monoclinic (P21/c) ZrO2 with Pb on 9.38% of the cation sites and compensating vacancies on 4.69% of the O sites (stress-free, one quasi-random Zr29Pb3O61 cell) was studied in hybrid DFT (HSE06), where its mean static permittivity (at fixed strain) equals 21.5, its lowest principal static permittivity (at fixed strain) equals 18.6, its middle principal static permittivity (at fixed strain) equals 22.7 and its highest principal static permittivity (at fixed strain) equals 23.1. Ce-substituted HfO2 with the tetragonal P42/nmc structure and an Ce cation fraction of 12.5% (stress-free, one quasi-random Hf28Ce4O64 cell) was studied in DFT (LDA) (remark: the same calculation in r2SCAN+rVV10 missed its lab check; the tetragonal cell is distorted, and is tetragonal only on average), where its mean static permittivity (at fixed strain) equals 26.8, its lowest principal static permittivity (at fixed strain) equals 23.8, its middle principal static permittivity (at fixed strain) equals 27.7 and its highest principal static permittivity (at fixed strain) equals 28.9. Within DFT (r2SCAN), Pca2_1 HfO2:(La,Ce) with 12.5% La and 6.25% Ce on the cation sublattice and 3.12% charge-compensating V_O on the O sublattice (stress-free, one quasi-random Hf26La4Ce2O62 cell) (remark: the polar phase is strongly distorted) is found to have a mean static permittivity (at fixed strain) of 26.1, a static permittivity along the long axis a (at fixed strain) of 23.0, a static permittivity along b (at fixed strain) of 27.1 and a static permittivity along the polar axis c (at fixed strain) of 28.3. Within hybrid DFT (HSE06), polar orthorhombic (Pca21) Hf0.5Zr0.5O2 with Ca on 9.38% of the cation sites and compensating vacancies on 4.69% of the O sites (stress-free, one quasi-random Zr15Hf14Ca3O61 cell) (remark: the polar phase is strongly distorted; a more distorted form of the stress-free polar phase is lower; the cell is held, and may deform if free; linear only in small fields) is found to have a mean static permittivity (at fixed strain) of 33.3, a static permittivity along the long axis a (at fixed strain) of 20.9, a static permittivity along b (at fixed strain) of 25.4 and a static permittivity along the polar axis c (at fixed strain) of 53.6. Within DFT (r2SCAN), polar orthorhombic (Pca21) Hf0.5Zr0.5O2 with Ca on 6.25% of the cation sites and Nb on 12.5% of the cation sites (stress-free, one quasi-random Hf13Zr13Nb4Ca2O64 cell) is found to have a mean static permittivity (at fixed strain) of 26.7, a static permittivity along the long axis a (at fixed strain) of 22.6, a static permittivity along b (at fixed strain) of 29.5 and a static permittivity along the polar axis c (at fixed strain) of 28.0. Pca2_1 ZrO2:(Al,Y) with 3.12% Al and 3.12% Y on the cation sublattice and 1.56% charge-compensating V_O on the O sublattice (stress-free, one quasi-random Zr30AlYO63 cell) was studied in DFT (PBEsol), where its mean static permittivity (at fixed strain) equals 26.6, its static permittivity along the long axis a (at fixed strain) equals 21.8, its static permittivity along b (at fixed strain) equals 28.6 and its static permittivity along the polar axis c (at fixed strain) equals 29.5. Within r2SCAN+rVV10 with PBEsol's Born charges and ε∞, anatase TiO2 with 1 Bi for Ti and 1 interstitial H in 8 formula units (lowest arrangement found, stress-free, space group P1, the ideal anatase cell's axes a ≤ b, single domain at 0 K and fixed strain) (remark: this method missed its lab check; the cell is polar, so this may be a frozen ferroelectric's response) is found to have a mean static permittivity of 39.9, a static permittivity along a of 37.0, a static permittivity along b of 54.1 and a static permittivity along c of 28.6. Within r2SCAN+rVV10, tetragonal (P42/nmc) ZrO2 with La on 6.25% of the cation sites and compensating vacancies on 1.56% of the O sites (clamped to the polar phase's (111) plane at -1% biaxial strain, in its own lowest orientation, one quasi-random Zr30La2O63 cell) (remark: this method missed its lab check; functionals disagree widely) is found to have a mean static permittivity (at fixed strain) of 91.3, a static permittivity normal to the film (at fixed strain, with its fourfold axis at about 55° to the film's normal) of 135.8, a lowest principal static permittivity (at fixed strain) of 21.3, a middle principal static permittivity (at fixed strain) of 51.7 and a highest principal static permittivity (at fixed strain) of 201.0. lanthanum–yttrium co-doped tetragonal ZrO2 (P42/nmc), on 3.12% and 3.12% of cation sites respectively, with 1.56% of O sites vacant as compensation (stress-free, one quasi-random Zr30LaYO63 cell) was studied in hybrid DFT (HSE06) (remark: the same calculation in r2SCAN+rVV10 missed its lab check), where its mean static permittivity (at fixed strain) equals 49.2, its lowest principal static permittivity (at fixed strain) equals 21.0, its middle principal static permittivity (at fixed strain) equals 60.0 and its highest principal static permittivity (at fixed strain) equals 66.6. r-TiO2 (rutile phase) ((111) film clamped to the lattice of MoO2, space group C2/c, the ideal rutile cell's axes a ≤ b, single domain at 0 K and fixed strain) was studied in r2SCAN+rVV10 with PBEsol's Born charges and ε∞ (remark: this method missed its lab check; undoped rutile TiO2 comes out much too soft), where its mean static permittivity equals 97.2, its static permittivity normal to the film equals 108, its static permittivity along a equals 71.4, its static permittivity along b equals 71.4 and its static permittivity along c equals 149. Within r2SCAN+rVV10, monoclinic (P21/c) ZrO2 with Tm on 12.5% of the cation sites and compensating vacancies on 3.12% of the O sites (stress-free, one quasi-random Zr28Tm4O62 cell) is found to have a mean static permittivity (at fixed strain) of 18.6, a lowest principal static permittivity (at fixed strain) of 16.2, a middle principal static permittivity (at fixed strain) of 18.8 and a highest principal static permittivity (at fixed strain) of 20.7. CaTiO3 in the perovskite structure with 4 Y and 4 Al substituting for Ca and Ti, respectively, per 8 f.u. (one quasi-random cell, stress-free, space group P1, pseudocubic axes a ≤ b ≤ c, single domain at 0 K and fixed strain) was studied in DFT (LDA) (remark: the same calculation in r2SCAN+rVV10 missed its lab check; the perovskite cell's tilts and polarity may come from its cation order; the cell is polar, so this may be a frozen ferroelectric's response; r2SCAN+rVV10 overestimates undoped CaTiO3's permittivity), where its mean static permittivity equals 31.3, its static permittivity along a equals 32.9, its static permittivity along b equals 29.0 and its static permittivity along c equals 32.0. Within hybrid DFT (HSE06), Pca2_1 ZrO2:(Y,Sc) with 3.12% Y and 3.12% Sc on the cation sublattice and 1.56% charge-compensating V_O on the O sublattice (stress-free, one quasi-random Zr30YScO63 cell) is found to have a mean static permittivity (at fixed strain) of 24.5, a static permittivity along the long axis a (at fixed strain) of 20.7, a static permittivity along b (at fixed strain) of 26.0 and a static permittivity along the polar axis c (at fixed strain) of 26.9. Within DFT (r2SCAN), tetragonal (P42/nmc) Hf0.5Zr0.5O2 with Ba on 3.12% of the cation sites and compensating vacancies on 1.56% of the O sites (clamped to the polar phase's (111) plane at -1% biaxial strain, in its own lowest orientation, one quasi-random Zr16Hf15BaO63 cell) (remark: the same calculation in r2SCAN+rVV10 missed its lab check; the tetragonal cell is distorted, and is tetragonal only on average) is found to have a mean static permittivity (at fixed strain) of 30.4, a static permittivity normal to the film (at fixed strain, with its fourfold axis at about 55° to the film's normal) of 30.8, a lowest principal static permittivity (at fixed strain) of 27.3, a middle principal static permittivity (at fixed strain) of 30.9 and a highest principal static permittivity (at fixed strain) of 33.1. the polar o-phase of Hf0.75Zr0.25O2 (Pca2₁) (stress-free, one quasi-random Hf24Zr8O64 cell) was studied in r2SCAN+rVV10, where its mean static permittivity (at fixed strain) equals 21.9, its static permittivity along the long axis a (at fixed strain) equals 19.4, its static permittivity along b (at fixed strain) equals 23.8 and its static permittivity along the polar axis c (at fixed strain) equals 22.5. Within DFT (PBEsol), SrTiO3 in the perovskite structure with 2 La and 2 Ga substituting for Sr and Ti, respectively, per 8 f.u. (one quasi-random cell, stress-free, space group Cm, pseudocubic axes a ≤ b ≤ c, single domain at 0 K and fixed strain) (remark: the same calculation in r2SCAN+rVV10 missed its lab check; a very soft mode makes the permittivity uncertain along one axis; functionals disagree over twofold along one direction; functionals disagree on whether it's polar; the cell is polar, so this may be a frozen ferroelectric's response; omits the quantum motion that keeps real SrTiO3 non-polar) is found to have a mean static permittivity of 286, a static permittivity along a of 392, a static permittivity along b of 233 and a static permittivity along c of 233. monoclinic (P21/c) ZrO2 with Gd on 6.25% of the cation sites, Ge on 3.12% of the cation sites and compensating vacancies on 1.56% of the O sites (stress-free, one quasi-random Zr29Gd2GeO63 cell) was studied in DFT (r2SCAN), where its mean static permittivity (at fixed strain) equals 20.0, its lowest principal static permittivity (at fixed strain) equals 16.9, its middle principal static permittivity (at fixed strain) equals 20.8 and its highest principal static permittivity (at fixed strain) equals 22.4. Within DFT (PBEsol), rutile TiO2 ((110) film strained 25% of the way to the lattice of WO2, space group Imma, the ideal rutile cell's axes a ≤ b, single domain at 0 K and fixed strain) (remark: the same calculation in r2SCAN+rVV10 missed its lab check; undoped rutile TiO2 comes out much too soft) is found to have a mean static permittivity of 207, a static permittivity normal to the film of 170, a static permittivity along a of 152, a static permittivity along b of 152 and a static permittivity along c of 318. Ce-substituted HfO2 with the tetragonal P42/nmc structure and an Ce cation fraction of 12.5% (clamped to the polar phase's (001) plane at +2% biaxial strain, in its own lowest orientation, one quasi-random Hf28Ce4O64 cell) was studied in DFT (LDA) (remark: the same calculation in r2SCAN+rVV10 missed its lab check; the tetragonal cell is distorted, and is tetragonal only on average), where its mean static permittivity (at fixed strain) equals 18.8, its static permittivity normal to the film (at fixed strain, with its fourfold axis in the film's plane) equals 20.2, its lowest principal static permittivity (at fixed strain) equals 15.3, its middle principal static permittivity (at fixed strain) equals 20.0 and its highest principal static permittivity (at fixed strain) equals 21.0. Pca2₁ HfO2:N (9.38% anion-site substitution, 4.69% of O sites vacant for charge compensation) (stress-free, Hf32O55N6 cell) was studied in hybrid DFT (HSE06) (remark: the polar phase is strongly distorted), where its mean static permittivity (at fixed strain) equals 23.3, its static permittivity along the long axis a (at fixed strain) equals 20.1, its static permittivity along b (at fixed strain) equals 22.3 and its static permittivity along the polar axis c (at fixed strain) equals 27.4. Within r2SCAN+rVV10, polar orthorhombic HfO2 (S.G. 29, Pca21), 4.69% O site vacancies, uncompensated (stress-free, Hf32O61 cell) (remark: not checked against measurements) is found to have a mean static permittivity (at fixed strain) of 21.4, a mean optical permittivity of 5.33, a static permittivity along the long axis a (at fixed strain) of 19.5, a static permittivity along b (at fixed strain) of 23.1 and a static permittivity along the polar axis c (at fixed strain) of 21.6. Within DFT (PBEsol), the perovskite polymorph of LaLuO3 ((001) film at -1% biaxial strain, space group P21/m, pseudocubic axes a ≤ b, single domain at 0 K and fixed strain) (remark: not checked against measurements) is found to have a mean static permittivity of 30.4, a static permittivity normal to the film of 30.3, a static permittivity along a of 25.8, a static permittivity along b of 35.1 and a static permittivity along c of 30.2. Within DFT (LDA), a (111) superlattice of perovskite SrTiO3 and CaTiO3 (1 and 1 cation planes in turn, stress-free, space group Pmn21, pseudocubic axes a ≤ b ≤ c, single domain at 0 K and fixed strain) (remark: the same calculation in r2SCAN+rVV10 missed its lab check; functionals disagree over twofold along one direction; the cell is polar, so this may be a frozen ferroelectric's response; omits the quantum motion that keeps real SrTiO3 non-polar) is found to have a mean static permittivity of 195, a static permittivity normal to the layers of 166, a static permittivity along a of 240, a static permittivity along b of 172 and a static permittivity along c of 172. Ge-substituted ZrO2 with the tetragonal P42/nmc structure and an Ge cation fraction of 12.5% (stress-free, one quasi-random Zr28Ge4O64 cell) was studied in DFT (PBEsol) (remark: the same calculation in r2SCAN+rVV10 missed its lab check; the tetragonal cell is distorted, and is tetragonal only on average), where its mean static permittivity (at fixed strain) equals 37.4, its lowest principal static permittivity (at fixed strain) equals 20.0, its middle principal static permittivity (at fixed strain) equals 43.0 and its highest principal static permittivity (at fixed strain) equals 49.2. t-phase ZrO2 (space group P42/nmc) with 6.25 cation% La and 3.12 cation% W (stress-free, one quasi-random Zr29La2WO64 cell) was studied in r2SCAN+rVV10 (remark: this method missed its lab check), where its mean static permittivity (at fixed strain) equals 42.2, its lowest principal static permittivity (at fixed strain) equals 21.2, its middle principal static permittivity (at fixed strain) equals 52.6 and its highest principal static permittivity (at fixed strain) equals 52.7. Within DFT (PBEsol), Ca-doped m-ZrO2 (P21/c), 3.12 cat% Ca, with 1.56% compensating O vacancies (clamped to the polar phase's (001) plane at +3% biaxial strain, in its own lowest orientation, one quasi-random Zr31CaO63 cell) (remark: not checked against measurements) is found to have a mean static permittivity (at fixed strain) of 20.8, a static permittivity normal to the film (at fixed strain, with its long axis in the film's plane and its twofold axis in the film's plane) of 22.7, a mean optical permittivity of 5.20, a lowest principal static permittivity (at fixed strain) of 17.8, a middle principal static permittivity (at fixed strain) of 21.8 and a highest principal static permittivity (at fixed strain) of 22.8. Within DFT (PBEsol), tetragonal (P42/nmc) ZrO2 with Be on 3.12% of the cation sites and compensating vacancies on 1.56% of the O sites (clamped to the polar phase's (001) plane at 0% biaxial strain, in its own lowest orientation, one quasi-random Zr31BeO63 cell) (remark: the same calculation in r2SCAN+rVV10 missed its lab check; the tetragonal cell is distorted, and is tetragonal only on average) is found to have a mean static permittivity (at fixed strain) of 43.6, a static permittivity normal to the film (at fixed strain, with its fourfold axis in the film's plane) of 51.2, a lowest principal static permittivity (at fixed strain) of 20.9, a middle principal static permittivity (at fixed strain) of 48.8 and a highest principal static permittivity (at fixed strain) of 61.1. Within DFT (PBEsol), tetragonal (P42/nmc) Hf0.5Zr0.5O2 with Co on 3.12% of the cation sites and compensating vacancies on 1.56% of the O sites (stress-free, one quasi-random Zr16Hf15CoO63 cell) (remark: the same calculation in r2SCAN+rVV10 missed its lab check; the cell is held, and may deform if free) is found to have a mean static permittivity (at fixed strain) of 68.0, a lowest principal static permittivity (at fixed strain) of 20.2, a middle principal static permittivity (at fixed strain) of 84.2 and a highest principal static permittivity (at fixed strain) of 99.6. Pca2_1 Hf0.5Zr0.5O2:(La,Ge) with 12.5% La and 6.25% Ge on the cation sublattice and 3.12% charge-compensating V_O on the O sublattice (stress-free, one quasi-random Hf13Zr13La4Ge2O62 cell) was studied in hybrid DFT (HSE06) (remark: the polar phase is strongly distorted), where its mean static permittivity (at fixed strain) equals 24.4, its static permittivity along the long axis a (at fixed strain) equals 22.0, its static permittivity along b (at fixed strain) equals 25.6 and its static permittivity along the polar axis c (at fixed strain) equals 25.5. Within DFT (r2SCAN), La-doped m-Hf0.75Zr0.25O2 (P21/c), 12.5 cat% La, with 3.12% compensating O vacancies (stress-free, one quasi-random Hf21Zr7La4O62 cell) is found to have a mean static permittivity (at fixed strain) of 19.6, a lowest principal static permittivity (at fixed strain) of 16.9, a middle principal static permittivity (at fixed strain) of 20.0 and a highest principal static permittivity (at fixed strain) of 21.7. Within hybrid DFT (HSE06), monoclinic P21/c HfO2 co-doped with Sc (6.25%) and W (3.12%) on the cation sublattice (stress-free, one quasi-random Hf29Sc2WO64 cell) is found to have a mean static permittivity (at fixed strain) of 17.6, a lowest principal static permittivity (at fixed strain) of 14.5, a middle principal static permittivity (at fixed strain) of 18.1 and a highest principal static permittivity (at fixed strain) of 20.1. Within r2SCAN+rVV10 with PBEsol's Born charges and ε∞, r-TiO2 (rutile phase) ((101) film at -3% biaxial strain, space group P21/c, the ideal rutile cell's axes, single domain at 0 K and fixed strain) (remark: this method missed its lab check; undoped rutile TiO2 comes out much too soft) is found to have a mean static permittivity of 188, a static permittivity normal to the film of 289, a static permittivity along a of 192, a static permittivity along b of 146 and a static permittivity along c of 225.